DD-r²SCAN predicts that a Hf_Ga-V_Ga pair in β-Ga2O3 (on Ga bonded to 4 O at 1.84 Å on average and Ga bonded to 4 O at 1.84 Å on average, magnetization 2 μB per cell at charge 0 and 1 μB per cell at charge -1) (remark: it has rearranged away from the named sites; one charge is never the lowest (negative U); from an extrapolated curve; such barriers missed their lab check, and real ones can be far lower) has a classical electron trapping barrier from configuration-coordinate potential energy curves, defect charge 0 before capture of 0.39 eV.